Calculated properties

1. YAuCuSi2, (100) film, about 10 Å thick: DFT (PBEsol) average DOS within approximately ±0.2 eV of the Fermi level 0.403 states/eV per atom
2. Al2Cu, slab cut parallel to the (010) plane, about 8 Å thick ({110} on the underlying cubic axes), with Ru for the outermost Cu: DFT-LDA (remark: doubtful) average DOS within approximately ±0.2 eV of the Fermi level 0.394 states/eV per atom
3. NiAu4Ag (space group P4/mmm, no. 123): DFT-LDA average DOS within approximately ±0.2 eV of the Fermi level 0.490 states/eV per atom
4. SrPdNiSb2(100) surface (space group P4/nmm, no. 129), 9.0 Å film: DFT-LDA average DOS within approximately ±0.2 eV of the Fermi level 0.538 states/eV per atom
5. TaNi2P2, slab cut parallel to the (11-20) plane, about 15 Å thick (on the ordered crystal's own axes), with Co for the outermost Ni: HSE06 hybrid DFT average DOS within approximately ±0.2 eV of the Fermi level 0.269 states/eV per atom, spin polarization around the Fermi energy 5.75 %, highest spin moment of any atom 1.585 Bohr magnetons
6. YbPb3, slab cut parallel to the (111) plane, about 8 Å thick, with Sn for the outermost Pb: HSE06 hybrid DFT average DOS within approximately ±0.2 eV of the Fermi level 0.488 states/eV per atom
7. ZrPd4Al3(10-10) surface (space group R-3m, no. 166), 5.0 Å film: DFT (PBEsol) average DOS within approximately ±0.2 eV of the Fermi level 0.443 states/eV per atom
8. PtPb2 (space group I4/mcm), (100) surface, 10.5 Å film: r2SCAN+SOC average DOS within approximately ±0.2 eV of the Fermi level 0.554 states/eV per atom